First-principles data

compound	space group	system	functional	remark	result	measured
rhombohedral ordered Ge0.25Si0.75	R3m, #160	1 GPa	PET-OMAD-S (machine-learned potential)	-	wavenumber of the lowest-lying optical phonon at the Brillouin zone centre (negative if imaginary) 82.19 cm-1	-
cubic SrF2	Fm-3m	-	PBEsol	-	wavenumber of the lowest-lying optical phonon at the Brillouin zone centre (negative if imaginary) 213.1 cm-1; average electronic part of the relative permittivity 2.280; direction-averaged n(0) 1.510; refractive index difference n_e − n_o 0.000	electronic permittivity 2.08 (square of refractive index, labelled sodium D line), refractive index 1.442 (at 589 nm, 298 K)
tetragonal scandium indium aluminum nitride (ScInAl2N4)	P4/mmm, #123	-	r2SCAN	-	wavenumber of the lowest-lying optical phonon at the Brillouin zone centre (negative if imaginary) -47.77 cm-1; average electronic part of the relative permittivity 6.812; direction-averaged n(0) 2.610	-
trigonal ordered Ta0.5Nb0.5N	P3m1, #156	-	SevenNet-0 (machine-learned potential)	-	wavenumber of the lowest-lying optical phonon at the Brillouin zone centre (negative if imaginary) 66.21 cm-1	-
orthorhombic TiSi2O6	C222, #21	-	SevenNet-0 (machine-learned potential)	-	wavenumber of the lowest-lying optical phonon at the Brillouin zone centre (negative if imaginary) -28.18 cm-1	-
rhombohedral HgZnSSe	R3m, #160	-	PET-MAD-S 1.6 (machine-learned potential)	-	wavenumber of the lowest-lying optical phonon at the Brillouin zone centre (negative if imaginary) 34.20 cm-1	-
tetragonal cadmium lead sulfide (CdPbS2)	P4/mmm, #123	6 GPa	PBE	-	wavenumber of the lowest-lying optical phonon at the Brillouin zone centre (negative if imaginary) 44.52 cm-1	-
tetragonal lead mercury oxide (Pb3HgO4)	P4/mmm, #123	-	rVV10	-	wavenumber of the lowest-lying optical phonon at the Brillouin zone centre (negative if imaginary) -174.9 cm-1	-
WMoO6	P4mm	-	PET-OMat-S (machine-learned potential)	-	wavenumber of the lowest-lying optical phonon at the Brillouin zone centre (negative if imaginary) -132.3 cm-1	-
rhombohedral GaAlAsSb	R3m, #160	-	PET-MAD-S 1.6+D3(BJ) (machine-learned potential)	-	wavenumber of the lowest-lying optical phonon at the Brillouin zone centre (negative if imaginary) 58.40 cm-1	-
fluorite-type lutetium dihydride	Fm-3m, #225	-1% (001) biaxial strain	r2SCAN	doubtful	wavenumber of the lowest-lying optical phonon at the Brillouin zone centre (negative if imaginary) 965.3 cm-1	-
Pt2AgZn	Pmmm	-	PET-MAD-S 1.6 (machine-learned potential)	-	wavenumber of the lowest-lying optical phonon at the Brillouin zone centre (negative if imaginary) 72.88 cm-1	-